{"compound": "VTaSe4", "space_group": "No. 187", "system": "under biaxial strain of -1.6% in the (0001) plane", "method": "DFT-PBEsol", "density of states within about 0.2 eV of the Fermi energy [states/eV per atom]": 0.645, "spin polarization around the Fermi energy [%]": -16.98, "maximum spin magnetic moment on a single atom [μ_B]": 1.007}